First-principles data

According to r2SCAN+rVV10, MoO2(HPO4)·H2O (P2_1/m) (remark: has imaginary modes; without LO-TO splitting) has a highest phonon wavenumber at q = 0 (without LO–TO splitting) of 3734 cm⁻¹.

At the r2SCAN+rVV10 level, BiScS2 (P1) (remark: without LO-TO splitting) shows a highest phonon wavenumber at q = 0 (without LO–TO splitting) of 338 cm⁻¹.

According to DFT-r2SCAN, orthorhombic AgF2 (remark: without LO-TO splitting) has a highest phonon wavenumber at q = 0 (without LO–TO splitting) of 457 cm⁻¹.

At the r2SCAN+U+rVV10 level, FeF6 (C2/c) (remark: has imaginary modes; without LO-TO splitting) shows a highest phonon wavenumber at q = 0 (without LO–TO splitting) of 1037 cm⁻¹.